gaseous PH2(iPr), name: isopropylphosphine by binary-encounter-Bethe (BEB) theory on Hartree-Fock orbitals with an ωB97M-V threshold (remark: not checked against measurements) → total electron ionization cross section at 10 eV 0.139 Å², total electron ionization cross section at 12 eV 0.568 Å², total electron ionization cross section at 15 eV 1.74 Å², total electron ionization cross section at 20 eV 4.58 Å², total electron ionization cross section at 30 eV 8.66 Å², total electron ionization cross section at 50 eV 11.8 Å²
gaseous IrOBr3, name: tribromooxoiridium by binary-encounter-Bethe (BEB) theory on Hartree-Fock orbitals with an ωB97M-V threshold (remark: not checked against measurements; Hartree-Fock's electronic state may differ from DFT's) → total electron ionization cross section at 10 eV 0.0521 Å², total electron ionization cross section at 12 eV 0.644 Å², total electron ionization cross section at 15 eV 2.68 Å², total electron ionization cross section at 20 eV 6.59 Å², total electron ionization cross section at 30 eV 11.8 Å², total electron ionization cross section at 50 eV 16.0 Å²
gaseous Si(SiCl3)Cl, name: chloro(trichlorosilyl)silicon by binary-encounter-Bethe (BEB) theory on Hartree-Fock orbitals with an ωB97M-V threshold (remark: not checked against measurements) → total electron ionization cross section at 10 eV 0.263 Å², total electron ionization cross section at 12 eV 0.754 Å², total electron ionization cross section at 15 eV 2.51 Å², total electron ionization cross section at 20 eV 6.93 Å², total electron ionization cross section at 30 eV 12.8 Å², total electron ionization cross section at 50 eV 17.2 Å²
gaseous Al(CF3)Cl, name: chloro(trifluoromethyl)aluminium by binary-encounter-Bethe (BEB) theory on Hartree-Fock orbitals with an ωB97M-V threshold (remark: not checked against measurements) → total electron ionization cross section at 10 eV 0.148 Å², total electron ionization cross section at 12 eV 0.388 Å², total electron ionization cross section at 15 eV 1.05 Å², total electron ionization cross section at 20 eV 2.71 Å², total electron ionization cross section at 30 eV 5.69 Å², total electron ionization cross section at 50 eV 8.58 Å²
gaseous LaBr2(NH2), name: amidodibromolanthanum by binary-encounter-Bethe (BEB) theory on Hartree-Fock orbitals with an ωB97M-V threshold (remark: not checked against measurements; Hartree-Fock's electronic state may differ from DFT's) → total electron ionization cross section at 10 eV 0.0496 Å², total electron ionization cross section at 12 eV 1.09 Å², total electron ionization cross section at 15 eV 3.98 Å², total electron ionization cross section at 20 eV 7.89 Å², total electron ionization cross section at 30 eV 12.3 Å², total electron ionization cross section at 50 eV 15.5 Å²
gaseous GeF(NH2)2, name: diamidofluorogermanium by binary-encounter-Bethe (BEB) theory on Hartree-Fock orbitals with an ωB97M-V threshold (remark: not checked against measurements) → total electron ionization cross section at 10 eV 0.135 Å², total electron ionization cross section at 12 eV 0.378 Å², total electron ionization cross section at 15 eV 1.08 Å², total electron ionization cross section at 20 eV 2.63 Å², total electron ionization cross section at 30 eV 5.37 Å², total electron ionization cross section at 50 eV 7.87 Å²
gaseous Co(SiCl3)(CO)3, name: tricarbonyl(trichlorosilyl)cobalt by binary-encounter-Bethe (BEB) theory on Hartree-Fock orbitals with an ωB97M-V threshold (remark: not checked against measurements; its ionization threshold is unsure; Hartree-Fock's electronic state may differ from DFT's) → total electron ionization cross section at 10 eV 0.350 Å², total electron ionization cross section at 12 eV 0.748 Å², total electron ionization cross section at 15 eV 2.16 Å², total electron ionization cross section at 20 eV 5.70 Å², total electron ionization cross section at 30 eV 12.2 Å², total electron ionization cross section at 50 eV 18.4 Å²
gaseous IrI, name: iridium monoiodide by binary-encounter-Bethe (BEB) theory on Hartree-Fock orbitals with an ωB97M-V threshold (remark: not checked against measurements; Hartree-Fock's electronic state may differ from DFT's) → total electron ionization cross section at 10 eV 0.436 Å², total electron ionization cross section at 12 eV 1.61 Å², total electron ionization cross section at 15 eV 3.70 Å², total electron ionization cross section at 20 eV 6.52 Å², total electron ionization cross section at 30 eV 9.66 Å², total electron ionization cross section at 50 eV 11.6 Å²
gaseous SiMe(NH2)3, name: triamino(methyl)silane by binary-encounter-Bethe (BEB) theory on Hartree-Fock orbitals with an ωB97M-V threshold (remark: not checked against measurements) → total electron ionization cross section at 10 eV 0.116 Å², total electron ionization cross section at 12 eV 0.580 Å², total electron ionization cross section at 15 eV 1.77 Å², total electron ionization cross section at 20 eV 4.58 Å², total electron ionization cross section at 30 eV 8.90 Å², total electron ionization cross section at 50 eV 12.6 Å²
gaseous YCl2I, name: dichloroiodoyttrium by binary-encounter-Bethe (BEB) theory on Hartree-Fock orbitals with an ωB97M-V threshold (remark: not checked against measurements; Hartree-Fock's electronic state may differ from DFT's) → total electron ionization cross section at 10 eV 0.0258 Å², total electron ionization cross section at 12 eV 0.803 Å², total electron ionization cross section at 15 eV 3.31 Å², total electron ionization cross section at 20 eV 7.36 Å², total electron ionization cross section at 30 eV 11.8 Å², total electron ionization cross section at 50 eV 14.9 Å²
gaseous MnMe(CO)4, name: tetracarbonyl(methyl)manganese by binary-encounter-Bethe (BEB) theory on Hartree-Fock orbitals with an ωB97M-V threshold (remark: not checked against measurements; Hartree-Fock's electronic state may differ from DFT's) → total electron ionization cross section at 10 eV 0.271 Å², total electron ionization cross section at 12 eV 0.688 Å², total electron ionization cross section at 15 eV 1.57 Å², total electron ionization cross section at 20 eV 3.81 Å², total electron ionization cross section at 30 eV 8.86 Å², total electron ionization cross section at 50 eV 13.9 Å²
gaseous GaMe2(SiH3), name: dimethyl(silyl)gallium by binary-encounter-Bethe (BEB) theory on Hartree-Fock orbitals with an ωB97M-V threshold (remark: not checked against measurements) → total electron ionization cross section at 10 eV 0.175 Å², total electron ionization cross section at 12 eV 0.736 Å², total electron ionization cross section at 15 eV 2.12 Å², total electron ionization cross section at 20 eV 5.49 Å², total electron ionization cross section at 30 eV 9.91 Å², total electron ionization cross section at 50 eV 13.1 Å²
gaseous PMe2(NHMe), name: dimethyl(methylamino)phosphine by binary-encounter-Bethe (BEB) theory on Hartree-Fock orbitals with an ωB97M-V threshold (remark: not checked against measurements) → total electron ionization cross section at 10 eV 0.361 Å², total electron ionization cross section at 12 eV 1.05 Å², total electron ionization cross section at 15 eV 2.25 Å², total electron ionization cross section at 20 eV 5.39 Å², total electron ionization cross section at 30 eV 10.1 Å², total electron ionization cross section at 50 eV 13.8 Å²
gaseous SCl2, name: sulfur dichloride by binary-encounter-Bethe (BEB) theory on Hartree-Fock orbitals with an ωB97M-V threshold (remark: not checked against measurements) → total electron ionization cross section at 10 eV 0.0739 Å², total electron ionization cross section at 12 eV 0.426 Å², total electron ionization cross section at 15 eV 1.34 Å², total electron ionization cross section at 20 eV 3.61 Å², total electron ionization cross section at 30 eV 6.67 Å², total electron ionization cross section at 50 eV 9.08 Å²
gaseous AsI3, name: arsenic triiodide by binary-encounter-Bethe (BEB) theory on Hartree-Fock orbitals with an ωB97M-V threshold (remark: not checked against measurements) → total electron ionization cross section at 10 eV 0.236 Å², total electron ionization cross section at 12 eV 2.18 Å², total electron ionization cross section at 15 eV 5.94 Å², total electron ionization cross section at 20 eV 11.0 Å², total electron ionization cross section at 30 eV 16.3 Å², total electron ionization cross section at 50 eV 19.2 Å²
gaseous MoF4(NH2), name: amidotetrafluoromolybdenum by binary-encounter-Bethe (BEB) theory on Hartree-Fock orbitals with an ωB97M-V threshold (remark: not checked against measurements; Hartree-Fock's electronic state may differ from DFT's) → total electron ionization cross section at 10 eV 0.00354 Å², total electron ionization cross section at 12 eV 0.113 Å², total electron ionization cross section at 15 eV 0.329 Å², total electron ionization cross section at 20 eV 1.19 Å², total electron ionization cross section at 30 eV 4.10 Å², total electron ionization cross section at 50 eV 7.28 Å²
gaseous RuBr2(CO), name: dibromo(carbonyl)ruthenium by binary-encounter-Bethe (BEB) theory on Hartree-Fock orbitals with an ωB97M-V threshold (remark: not checked against measurements; Hartree-Fock's electronic state may differ from DFT's) → total electron ionization cross section at 10 eV 0.0503 Å², total electron ionization cross section at 12 eV 0.587 Å², total electron ionization cross section at 15 eV 2.64 Å², total electron ionization cross section at 20 eV 5.91 Å², total electron ionization cross section at 30 eV 10.3 Å², total electron ionization cross section at 50 eV 13.8 Å²
gaseous Ge(NH2)4, name: tetraaminogermane by binary-encounter-Bethe (BEB) theory on Hartree-Fock orbitals with an ωB97M-V threshold (remark: not checked against measurements) → total electron ionization cross section at 10 eV 0.186 Å², total electron ionization cross section at 12 eV 0.776 Å², total electron ionization cross section at 15 eV 2.07 Å², total electron ionization cross section at 20 eV 4.74 Å², total electron ionization cross section at 30 eV 8.88 Å², total electron ionization cross section at 50 eV 12.5 Å²
gaseous SnCl2(PMe3), name: dichloro(trimethylphosphine)tin by binary-encounter-Bethe (BEB) theory on Hartree-Fock orbitals with an ωB97M-V threshold (remark: not checked against measurements) → total electron ionization cross section at 10 eV 0.488 Å², total electron ionization cross section at 12 eV 1.39 Å², total electron ionization cross section at 15 eV 4.12 Å², total electron ionization cross section at 20 eV 9.27 Å², total electron ionization cross section at 30 eV 16.3 Å², total electron ionization cross section at 50 eV 21.6 Å²
gaseous Rh(O2CH), name: (formato)rhodium by binary-encounter-Bethe (BEB) theory on Hartree-Fock orbitals with an ωB97M-V threshold (remark: not checked against measurements; Hartree-Fock's electronic state may differ from DFT's) → total electron ionization cross section at 10 eV 0.103 Å², total electron ionization cross section at 12 eV 0.434 Å², total electron ionization cross section at 15 eV 1.58 Å², total electron ionization cross section at 20 eV 3.62 Å², total electron ionization cross section at 30 eV 6.70 Å², total electron ionization cross section at 50 eV 9.44 Å²
gaseous SiHBr2I, name: dibromoiodosilane by binary-encounter-Bethe (BEB) theory on Hartree-Fock orbitals with an ωB97M-V threshold (remark: not checked against measurements) → total electron ionization cross section at 10 eV 0.00975 Å², total electron ionization cross section at 12 eV 0.729 Å², total electron ionization cross section at 15 eV 3.27 Å², total electron ionization cross section at 20 eV 7.48 Å², total electron ionization cross section at 30 eV 12.4 Å², total electron ionization cross section at 50 eV 15.5 Å²
gaseous GeH3Ph, name: phenylgermane by binary-encounter-Bethe (BEB) theory on Hartree-Fock orbitals with an ωB97M-V threshold (remark: not checked against measurements) → total electron ionization cross section at 10 eV 0.303 Å², total electron ionization cross section at 12 eV 1.04 Å², total electron ionization cross section at 15 eV 2.91 Å², total electron ionization cross section at 20 eV 6.56 Å², total electron ionization cross section at 30 eV 11.9 Å², total electron ionization cross section at 50 eV 16.1 Å²
gaseous AsMe2(NHMe), name: dimethyl(methylamino)arsine by binary-encounter-Bethe (BEB) theory on Hartree-Fock orbitals with an ωB97M-V threshold (remark: not checked against measurements) → total electron ionization cross section at 10 eV 0.366 Å², total electron ionization cross section at 12 eV 1.09 Å², total electron ionization cross section at 15 eV 2.45 Å², total electron ionization cross section at 20 eV 5.75 Å², total electron ionization cross section at 30 eV 10.5 Å², total electron ionization cross section at 50 eV 14.3 Å²
gaseous LaH2(NH2), name: amidodihydridolanthanum by binary-encounter-Bethe (BEB) theory on Hartree-Fock orbitals with an ωB97M-V threshold (remark: not checked against measurements; Hartree-Fock's electronic state may differ from DFT's) → total electron ionization cross section at 10 eV 0.491 Å², total electron ionization cross section at 12 eV 1.72 Å², total electron ionization cross section at 15 eV 3.44 Å², total electron ionization cross section at 20 eV 5.62 Å², total electron ionization cross section at 30 eV 7.95 Å², total electron ionization cross section at 50 eV 9.63 Å²
gaseous SH(OEt), name: ethoxohydridosulfur by binary-encounter-Bethe (BEB) theory on Hartree-Fock orbitals with an ωB97M-V threshold (remark: not checked against measurements) → total electron ionization cross section at 10 eV 0.0979 Å², total electron ionization cross section at 12 eV 0.455 Å², total electron ionization cross section at 15 eV 1.31 Å², total electron ionization cross section at 20 eV 3.43 Å², total electron ionization cross section at 30 eV 6.77 Å², total electron ionization cross section at 50 eV 9.69 Å²
gaseous Pd(hfac)2, name: bis(hexafluoroacetylacetonato)palladium by binary-encounter-Bethe (BEB) theory on Hartree-Fock orbitals with an ωB97M-V threshold (remark: not checked against measurements; Hartree-Fock's electronic state may differ from DFT's) → total electron ionization cross section at 10 eV 0.0233 Å², total electron ionization cross section at 12 eV 0.332 Å², total electron ionization cross section at 15 eV 1.16 Å², total electron ionization cross section at 20 eV 4.07 Å², total electron ionization cross section at 30 eV 13.5 Å², total electron ionization cross section at 50 eV 25.3 Å²
gaseous ReCl4, name: rhenium tetrachloride by binary-encounter-Bethe (BEB) theory on Hartree-Fock orbitals with an ωB97M-V threshold (remark: not checked against measurements; Hartree-Fock's electronic state may differ from DFT's) → total electron ionization cross section at 10 eV 0.0778 Å², total electron ionization cross section at 12 eV 0.252 Å², total electron ionization cross section at 15 eV 1.44 Å², total electron ionization cross section at 20 eV 5.26 Å², total electron ionization cross section at 30 eV 10.5 Å², total electron ionization cross section at 50 eV 14.9 Å²
gaseous Zn(acac)2, name: bis(acetylacetonato)zinc by binary-encounter-Bethe (BEB) theory on Hartree-Fock orbitals with an ωB97M-V threshold (remark: not checked against measurements) → total electron ionization cross section at 10 eV 0.559 Å², total electron ionization cross section at 12 eV 1.35 Å², total electron ionization cross section at 15 eV 3.06 Å², total electron ionization cross section at 20 eV 8.40 Å², total electron ionization cross section at 30 eV 17.4 Å², total electron ionization cross section at 50 eV 26.1 Å²
gaseous Al(SH), name: (sulfanyl)aluminium by binary-encounter-Bethe (BEB) theory on Hartree-Fock orbitals with an ωB97M-V threshold (remark: not checked against measurements) → total electron ionization cross section at 10 eV 0.482 Å², total electron ionization cross section at 12 eV 1.43 Å², total electron ionization cross section at 15 eV 2.89 Å², total electron ionization cross section at 20 eV 4.99 Å², total electron ionization cross section at 30 eV 7.09 Å², total electron ionization cross section at 50 eV 8.07 Å²
gaseous SiCl(OSiH3), name: chloro(siloxo)silicon by binary-encounter-Bethe (BEB) theory on Hartree-Fock orbitals with an ωB97M-V threshold (remark: not checked against measurements) → total electron ionization cross section at 10 eV 0.0184 Å², total electron ionization cross section at 12 eV 0.389 Å², total electron ionization cross section at 15 eV 1.58 Å², total electron ionization cross section at 20 eV 4.23 Å², total electron ionization cross section at 30 eV 7.94 Å², total electron ionization cross section at 50 eV 10.7 Å²
gaseous GaMe2(OH), name: hydroxodimethylgallium by binary-encounter-Bethe (BEB) theory on Hartree-Fock orbitals with an ωB97M-V threshold (remark: not checked against measurements) → total electron ionization cross section at 10 eV 4.48e-05 Å², total electron ionization cross section at 12 eV 0.248 Å², total electron ionization cross section at 15 eV 0.945 Å², total electron ionization cross section at 20 eV 3.29 Å², total electron ionization cross section at 30 eV 6.61 Å², total electron ionization cross section at 50 eV 9.58 Å²
gaseous Te(OH)2, name: dihydroxotellurium by binary-encounter-Bethe (BEB) theory on Hartree-Fock orbitals with an ωB97M-V threshold (remark: not checked against measurements) → total electron ionization cross section at 10 eV 0.364 Å², total electron ionization cross section at 12 eV 0.879 Å², total electron ionization cross section at 15 eV 1.69 Å², total electron ionization cross section at 20 eV 3.31 Å², total electron ionization cross section at 30 eV 5.67 Å², total electron ionization cross section at 50 eV 7.57 Å²